First-principles data

compound	symmetry	case	functional	remark	result
YScN2	P4/mmm	(110) surface, 7.0 Å film	PBE	doubtful: it includes the strain energy of another functional's geometry	surface energy 0.91 J m⁻²
KNbSe₂	P6₃/mmc, No. 194	Br at the Se position (Br_Se), biaxial ε∥ = -2% on (0001), doping level 1/16	PET-OMAD-S (machine-learned potential)	-	ΔE_sub 0.83 eV
ordered In₀.₅Ga₀.₅Sb	P1, No. 1	Te at the Sb position (Te_Sb) (next to 2 Ga and 2 In), on 1 of 18 sublattice sites	PBEsol	-	a-axis lattice constant 6.341 Å; cell length b 7.744 Å; lattice constant c 8.964 Å; average of the 4 shortest interatomic distances from the doping site 2.844 Å; per-atom volume change ΔV/V0 0.902 %
(010)-oriented ordered Hf₀.₅Zr₀.₅Si surface	Pmc2₁, No. 26	thickness t = 10.6 Å	PBEsol	-	density of states within about 0.2 eV of the Fermi energy 0.652 states/eV per atom